Simulation summary

formula	case	theory	result
nitrogen-deficient layered hexagonal GaN (no buckling allowed) with Mg at a cation fraction of 6.25% compensated by vacancies at 2.08% of the nitrogen positions	0 GPa, Ga45Mg3N47 quasirandom supercell, single configuration	r2SCAN+rVV10	mean Bader charge of Ga 1.69 e; mean Bader charge of Mg 1.70 e; mean Bader charge of N -1.73 e
P21/c Hf0.5Zr0.5O2 co-doped with 3.12% Ga on the cation sublattice and 1.56% F on the anion sublattice	0 GPa, Zr16Hf15GaO63F quasirandom supercell, single configuration	r2SCAN+rVV10	mean Bader charge of Ga 2.03 e; mean Bader charge of Hf 2.72 e; mean Bader charge of Zr 2.69 e; mean Bader charge of O -1.35 e; mean Bader charge of F -0.80 e
Mg/Ta co-substituted wurtzite GaN with cation-site fractions of 33.3% Mg and 16.7% Ta	0 GPa, Ga24Mg16Ta8N48 quasirandom supercell, single configuration	r2SCAN+rVV10	mean Bader charge of Ga 1.64 e; mean Bader charge of Ta 2.49 e; mean Bader charge of Mg 1.70 e; mean Bader charge of N -1.80 e
scandium-doped wurtzite GaN (33.3% of cation sites)	(0001)-oriented film at -1% biaxial strain, single Ga32Sc16N48 special quasirandom structure	r2SCAN+rVV10	mean Bader charge of Ga 1.65 e; mean Bader charge of Sc 1.89 e; mean Bader charge of N -1.73 e
(Zn, Ta) co-doped layered hexagonal GaN with 4.17% Zn and 2.08% Ta on the cation sites, layers held flat	0 GPa, Ga45Zn2TaN48 quasirandom supercell, single configuration	r2SCAN+rVV10	mean Bader charge of Ga 1.70 e; mean Bader charge of Zn 1.14 e; mean Bader charge of Ta 2.56 e; mean Bader charge of N -1.70 e
Si-substituted GaN in the rocksalt structure (cation-site occupancy: 18.8% Si, 6.25% compensating vacancies)	0 GPa, Ga36Si9N48 quasirandom supercell, single configuration	r2SCAN+rVV10	mean Bader charge of Ga 1.75 e; mean Bader charge of Si 3.12 e; mean Bader charge of N -1.90 e
rock salt Ga0.75Sc0.25N with compensating vacancies on 4.17% of the cation sites and compensating vacancies on 4.17% of the N sites	0 GPa, Ga34Sc12N46 quasirandom supercell, single configuration	r2SCAN+rVV10	mean Bader charge of Ga 1.68 e; mean Bader charge of Sc 1.93 e; mean Bader charge of N -1.74 e
scandium-doped wurtzite GaN (45.8% of cation sites)	0 GPa, Ga26Sc22N48 quasirandom supercell, single configuration	r2SCAN+rVV10	mean Bader charge of Ga 1.64 e; mean Bader charge of Sc 1.88 e; mean Bader charge of N -1.75 e